According to r2SCAN, hexagonal Ir₃Ru (space group #194) has a shear modulus of 155 GPa and a Young's modulus of 409 GPa. According to r2SCAN, hexagonal dihafnium sulfide (Hf₂S) (space group #194) has a shear modulus of 82 GPa and a Young's modulus of 205 GPa. According to r²SCAN+rVV10, orthorhombic HfLa₂O₇Th (space group #63) has a shear modulus of 81 GPa and a Young's modulus of 210 GPa. At the PBEsol level, orthorhombic Ca₂Ge₃Li (space group #69) shows a shear modulus of 32 GPa and a Young's modulus of 78 GPa.